First-principles data

Compound  Symmetry  System  Method  Result
Ag2RuBr6  R-3  -  r2SCAN+D3(BJ)  average volume per atom 26 Å³/atom
Au₂InSn(1 0 0) surface  Pmmn, no. 59  4.2 Å film  r2SCAN+SOC  calculated electronic band gap 0.0 eV
LiIrBi₂O₆  R3, no. 146  Bi-site Sn (site 1 of 2), 1 in 8  r2SCAN  density of states within about 0.4 eV of the Fermi energy 0.400 states/eV per atom
Sr₂Pt₆BSb  R3̄m, no. 166  B-site C, 1 in 4  r2SCAN+rVV10  substitutional energy 1.9 eV